Simulation summary

SnGeSb2Te5 (Cm), (010) surface, 12.4 Å film by DFT-PBE → γ_surf 0.12 J m⁻²
RuIr(110) slab (#123), 7.7 Å film by WC (remark: doubtful: it includes the strain energy of another functional's geometry) → γ_surf 3.41 J m⁻²
ScAlN2 (Pna21), (010) surface, 6.8 Å film by r2SCAN+rVV10 → γ_surf 2.07 J m⁻²
wurtzite cadmium(II) telluride(11-20) slab, 6.9 Å film by bond-order (force field) (remark: doubtful: this method may have relaxed the cell to another structure than the given one) → γ_surf 0.57 J m⁻²
Pt2GeSi (Pmn21), (100) surface, 3.6 Å film by DFT-PBEsol → γ_surf 1.13 J m⁻²
hafnium(IV) oxide(010) slab (#29), 15.1 Å film by DFT-PBE → γ_surf 1.79 J m⁻²
L12 LiAu3(111) slab, 6.9 Å film by MS2 (remark: doubtful: it includes the strain energy of another functional's geometry) → γ_surf 1.02 J m⁻²
TaWMo(100) slab (#42), 4.7 Å film by PET-MAD-S 1.6 (machine-learned potential) → γ_surf 3.62 J m⁻²
Pb3STe2(100) slab (#139), 11.1 Å film by DFT (LDA) (remark: doubtful: it includes the strain energy of another functional's geometry) → γ_surf 0.46 J m⁻²
Ni2AuSn(110) slab (#225), 6.5 Å film by DFT-PBE (remark: doubtful: it includes the strain energy of another functional's geometry) → γ_surf 0.94 J m⁻²
TiP-type zirconium monoarsenide(11-20) slab, 7.6 Å film by DFT (LDA) (remark: doubtful: it includes the strain energy of another functional's geometry) → γ_surf 1.71 J m⁻²
rock-salt lithium chloride(001) slab (#225), 10.1 Å film by DFT-PBEsol → γ_surf 0.17 J m⁻²
SrLa (P-6m2), (11-20) surface, 11.6 Å film by DFT-PBEsol → γ_surf 0.60 J m⁻²
ZnInAlS4(11-20) slab (#160), 7.9 Å film by DFT-PBE → γ_surf 0.31 J m⁻²
Sc5AlN6 (C2/m), (100) surface, 14.2 Å film by SevenNet-0 (machine-learned potential) → γ_surf 2.22 J m⁻²
CoNiGeSi(001) slab (#4), 4.5 Å film by DFT-PBE (remark: doubtful: it includes the strain energy of another functional's geometry) → γ_surf 0.87 J m⁻²
HfZrN2(11-20) slab (#187), 6.3 Å film by DFT-PBE (remark: doubtful: it includes the strain energy of another functional's geometry) → γ_surf 2.47 J m⁻²
TiTaSi4 (P2/c), (010) surface, 8.6 Å film by DFT-PBEsol → γ_surf 2.54 J m⁻²
NaN3 (C2/m), (100) surface, 17.7 Å film by optB86b-vdW (remark: doubtful: it includes the strain energy of another functional's geometry) → γ_surf 0.29 J m⁻²
chromium(III) tantalate(110) slab (#109), 4.6 Å film by r2SCAN+rVV10 (remark: doubtful: it includes the strain energy of another functional's geometry) → γ_surf 1.60 J m⁻²
In3AlGaP5(010) slab (#8), 8.1 Å film by r2SCAN+rVV10 → γ_surf 0.91 J m⁻²
Al5GaSb6 (Cm), (010) surface, 19.8 Å film by DFT-r2SCAN (remark: doubtful: it includes the strain energy of another functional's geometry) → γ_surf 0.67 J m⁻²
ScAg2(100) slab (#139), 8.9 Å film by PET-OMAD-S (machine-learned potential) → γ_surf 1.61 J m⁻²
CoTe2 (Pnnm), (010) surface, 18.6 Å film by DFT-r2SCAN (remark: doubtful: it includes the strain energy of another functional's geometry) → γ_surf 0.23 J m⁻²
wurtzite AlN (P63mc), (11-20) surface, 9.4 Å film by revPBE (remark: doubtful: it includes the strain energy of another functional's geometry) → γ_surf 2.13 J m⁻²
Li2BiNbO6(11-20) slab (#148), 7.9 Å film by DFT-PBE → γ_surf 0.90 J m⁻²
PtSn4-type IrSn4(110) slab, 11.3 Å film by RPBE (remark: doubtful: it includes the strain energy of another functional's geometry) → γ_surf 0.64 J m⁻²
TiVCN(110) slab (#123), 4.1 Å film by DFT-PBEsol → γ_surf 1.65 J m⁻²
Cd2ZnTe3 (P3m1), (11-20) surface, 6.8 Å film by DFT-PBE → γ_surf 0.21 J m⁻²
CdZnSe2(11-20) slab (#160), 4.1 Å film by DFT-PBEsol → γ_surf 0.28 J m⁻²
RuRhAl2 (P4/mmm), (110) surface, 8.4 Å film by DFT (LDA) (remark: doubtful: it includes the strain energy of another functional's geometry) → γ_surf 2.56 J m⁻²
WMo6(11-20) slab (#148), 11.7 Å film by DFT-r2SCAN (remark: doubtful: it includes the strain energy of another functional's geometry) → γ_surf 3.22 J m⁻²